Simulation summary

The (100) facet of TaNb2Mo5 (I4/mmm) (11.2 Å film) was studied in PET-MAD-S 1.6 (machine-learned potential), where its surface formation energy equals 2.79 J m-2.